rhombohedral Mg2CrRuO6 (R3) by HSE06 -> band gap by HSE06 1.91 eV
rhombohedral Na2FeNbO6 (R3) by PBE -> density 3.92 g/cm³, energy above competing phases 46 meV/atom, cohesive energy 5.17 eV/atom
K2Nb3Tc3Se6 (P-6) by r2SCAN -> magnetic moment 0.0 μB/atom
marcasite ruthenium diphosphide by HSE06 -> magnetic moment 0.0 μB/atom
Li3FeNbO5 (P1) by r²SCAN+U -> theoretical least direct gap 1.90 eV
trigonal K8Sb3 (P-3m1) by r2SCAN -> largest atomic moment 0.19 μB, magnetisation 0.03 T, size of the spin polarisation at Fermi level 98 %, lead of parallel spins over the best other order 4 meV per magnetic atom
monoclinic MoSI (P21/m) by r2SCAN -> formation energy -0.6 eV/atom
cubic manganic oxide, double counting: following, kelvin: 600 by PBEsol+DMFT at 600 K -> magnetic ions' share of the states at the poorer edge of that gap 68 %
orthorhombic RbRa2Ta3O10 (Amm2) by r²SCANh -> volume 15 Å³/atom
Na2Be3H8 (C2) by HSE06 -> theoretical band gap 5.6 eV
trigonal Zr3N2Se2Br2 (P-3m1) by r²SCAN+rVV10 -> density 5.40 g/cm³, energy above competing phases 13 meV/atom, cohesive energy 5.80 eV/atom
half-Heusler DyPdSb by PBE (remark: 4f levels left out) -> theoretical least direct gap 0.86 eV
cubic GdMg2Ag (Fm-3m) by r2SCAN -> formation energy -0.1 eV/atom
tetragonal LuCuOSe (P4/nmm) by r²SCAN+rVV10 -> volume 16 Å³/atom
rhombohedral KSc(CO3)2 (R-3) by HSE06 -> static dielectric constant 8
orthorhombic Na5LiBi3 (Ama2) by r2SCAN -> volume 28 Å³/atom